Simulation summary

Nb₈Ni₃Ru (C2/m, monoclinic) by HISS+SOC (remark: doubtful: it relaxed to a cell whose proportions differ from the given one's by over 8%) → cell volume per atom 16 Å^3/atom
MgAl₂SnO₆ (R3, rhombohedral) by DFT-HSE06 → cell volume per atom 10 Å^3/atom
CsCd₄N₂As (P4/mmm, tetragonal) by optPBE-vdW → cell volume per atom 23 Å^3/atom
Sc₄PtAuAg₆ (I4mm, tetragonal) by DFT-PBEsol → cell volume per atom 18 Å^3/atom